compound; space group; case; theory; remark; result
perovskite LaWN3; -; -; r2SCAN meta-GGA; -; volume 13 Å^3/atom
PbGe2I6; R-3m; -; HSE06 hybrid DFT; -; "HSE06 hole DOS mass 0.90 mₑ; hole Fermi surface complexity factor (HSE06) 0.7; HSE06 hole effective mass along the lightest direction 0.94 mₑ; largest principal hole effective mass (HSE06) 1.98 mₑ; min[E_VB1(k) − E_VB2(k)] for the top two valence bands near the VBM (HSE06) 0.20 eV; assured hole Fermi surface complexity factor (HSE06) 0.7"
orthorhombic ordered Sn0.5Ge0.5Se; #26; -; r2SCAN's bands fitted to HSE06's (with spin-orbit coupling); -; HSE06 band gap of the underlying bands, including spin–orbit coupling 1.09 eV
CaPt2AlSi; P4/nmm; -; r2SCAN meta-GGA; -; ΔE_f -1.1 eV atom⁻¹
quadruple perovskite TmCu3Mn4O12; #204; -; Meep, on r2SCAN; -; "wire-grid polarizer extinction ratio at 193 nm 16.4 dB; pass-axis transmittance of the wire grid at 193 nm 31 %"
orthorhombic Sc2AsSe; #74; spin-orbit: if heavy; anisotropic Eliashberg theory in r2SCAN; -; r2SCAN superconducting critical temperature from the anisotropic Eliashberg equations with any spin–orbit coupling (SOC) correction applied 0.0 K
CuCr2O4; I41/amd; -; r2SCAN+U; -; "phonon mean free path at 50% cumulative lattice thermal conductivity at room temperature (BTE, r2SCAN+U) 16.6 nm; relative weight of four-phonon processes in the scattering of heat-conducting phonons at room temperature (r2SCAN+U Boltzmann transport) 15.2 %"
orthorhombic Ca2CdSb2; #62; -; a photodiode's simulation (drift-diffusion, with HSE06's gap and AMSET on r2SCAN's bands); -; "photodiode 3 dB bandwidth 13.39 GHz; bandwidth × quantum efficiency 13.39 GHz; saturation photocurrent per unit area 1726.5 A/cm²"
hexagonal SrIn2As2; #194; -; r2SCAN+rVV10; without scattering by electrons; "κ_ph,a (300 K, r2SCAN BTE) 5.96 W/m·K; component of the lattice thermal conductivity tensor along b at room temperature (DFT-r2SCAN, BTE) 5.96 W/m·K; κ_ph ∥ c (300 K, BTE, r2SCAN) 4.38 W/m·K; isotope-pure κ_ph at room temperature, averaged over directions (BTE, r2SCAN) 5.44 W/m·K; largest principal value of the r2SCAN BTE lattice thermal conductivity tensor at room temperature 5.96 W/m·K"
tetragonal Cu3InTe4; #115; -; r2SCAN meta-GGA; "without scattering by electrons; metallic, and in good metals electrons carry most of the heat; the lattice part leaves out scattering by electrons, so may be too high"; "κ_ph,a (300 K, r2SCAN BTE) 7.83 W/m·K; component of the lattice thermal conductivity tensor along b at room temperature (DFT-r2SCAN, BTE) 7.83 W/m·K; κ_ph ∥ c (300 K, BTE, r2SCAN) 5.25 W/m·K; isotope-pure κ_ph at room temperature, averaged over directions (BTE, r2SCAN) 7.07 W/m·K; largest principal value of the r2SCAN BTE lattice thermal conductivity tensor at room temperature 7.83 W/m·K"
trigonal ordered Mg0.2Zn0.8Te; #156; -; r2SCAN's bands fitted to HSE06's (with spin-orbit coupling); -; HSE06 band gap of the underlying bands, including spin–orbit coupling 1.93 eV
alpha-Sr2V2O7; -; -; r2SCAN meta-GGA; -; "high-frequency dielectric constant ε_∞ 3.42; lowest optical phonon frequency at Γ 46 cm-1; maximum zone-center phonon frequency with LO-TO splitting 970 cm-1; average frequency of the IR-active modes 108 cm-1; smallest principal static dielectric constant 9.78"
sulvanite Cu3NbTe4; -; -; AMSET without the carriers' screening of phonons (r2SCAN's bands fitted to HSE06's, with spin-orbit coupling); -; "AMSET thermopower at n = 10¹⁹ cm⁻³ and T = 600 K -504 uV/K; polar optical phonon scattering rate of electrons in the pure crystal at 600 K 19.9 per ps; fraction of electron scattering due to polar phonons in the pure crystal at 600 K 78 %; electrical conductivity σ calculated with AMSET for 10¹⁹ cm⁻³ electron doping at 600 K 55 S/cm"
naldrettite (Pd2Sb); -; -; r2SCAN meta-GGA; -; incompressibility 138 GPa
monoclinic Rb2Sb3Te6; #12; wavelength: 633, thickness: 10; r2SCAN+rVV10; -; "color coordinate b* -1; metric chroma (C*) 2; α_sol (flat surface) 61 %; visible light transmittance of a film 10 nm thick 23 %; energy width of the hyperbolic regime 0.22 eV; reflectance contrast between polarisations at 633 nm 13 points"
monoclinic LiNd2S3; #12; -; r2SCAN meta-GGA; -; incompressibility 63 GPa
cubic CaGdPt4(331); #216; -; r2SCAN meta-GGA; -; surface energy σ 1.5 J/m²
β-TaON; -; -; HSE06, of the electrons alone, at long wavelengths; -; "linear birefringence 0.245; refractive index n 2.672"
rhombohedral Na2Pt3Ge; #166; -; r2SCAN meta-GGA; -; volume 17 Å^3/atom
hexagonal CrRh3; #187; -; r2SCAN meta-GGA; -; net magnetization 0.0 μB/atom
O1-CoO2; P-3m1; -; r2SCAN+U+rVV10; -; "D_calc 5.11 g/cm³; energy relative to competing phases 201 meV/atom"
Th3WN6; Cmc21; -; TASK; -; calculated difference between the minimum direct gap and the fundamental gap with the TASK functional 0.14 eV
PaCu4Al2; I4/mmm; -; r2SCAN, with independent particles; -; "extinction coefficient k of the film at 248 nm 2.91; refractive index n of the film at 248 nm 1.74"
La2MgZrO6; P21/c; -; r2SCAN+U; -; net magnetization 0.0 μB/atom